At the hybrid DFT (HSE06) level, a Ca substitutional on Mg in MgTiZn₆ in P4/mmm, tetragonal (1 of 4 replaced) shows a substitutional energy of 0.5 eV. At the DFT (LDA) level, Ti substituting for Cr in C11b Cr2Al in I4/mmm (1 in 18) (remark: doubtful: it includes the strain energy of another functional's geometry) shows a substitutional energy of 0.2 eV. At the hybrid DFT (HSE06) level, a P substitutional on Ge in CGeSi₁₂ in R3m, rhombohedral (1 of 4 replaced) (remark: doubtful: it includes the strain energy of another functional's geometry) shows a substitutional energy of 0.1 eV. According to DFT (r2SCAN), In substituting for Pd (site 1 of 4) in Pd9CuSn2 in P4/mmm (1 in 18) has a substitutional energy of -1.8 eV. According to r2SCAN+SOC, Mg substituting for Cu (site 1 of 2) in Cu2InAlO4 in Pmma (1 in 8) (remark: doubtful: it includes the strain energy of another functional's geometry) has a substitutional energy of -0.9 eV. At the hybrid DFT (HSE06) level, a Se substitutional on Sb in GaInPSb in P3m1, trigonal (1 of 9 replaced) (remark: doubtful) shows a substitutional energy of 0.2 eV. According to r2SCAN+rVV10, a Zn substitutional on In in Ba₂In₂O₅ in C2/c, monoclinic (1 of 8 replaced) has a substitutional energy of 2.0 eV. According to DFT-PBEsol, Cl substituting for S (next to 2 Mo and 1 W) in a sheet of WMoS2Se2 (1 in 12) (remark: doubtful) has a substitutional energy of 1.2 eV. At the rev-vdW-DF2 level, an As substitutional on Te in a sheet of Ga₂S₂Te (1 of 12 replaced) (remark: doubtful: it includes the strain energy of another functional's geometry) shows a substitutional energy of 0.1 eV. At the WC level, a Si substitutional on Be in B3 BeS (1 of 27 replaced) (remark: doubtful: it includes the strain energy of another functional's geometry) shows a substitutional energy of 4.7 eV. According to r2SCAN+rVV10, a Co substitutional on Pd in δ-Al₃Pd₂ in P3̄m1, trigonal (1 of 18 replaced) has a substitutional energy of 1.0 eV. At the DFT (r2SCAN) level, a Pd substitutional on Rh in MgRhZr in Pnma, orthorhombic (1 of 8 replaced) shows a substitutional energy of 0.2 eV.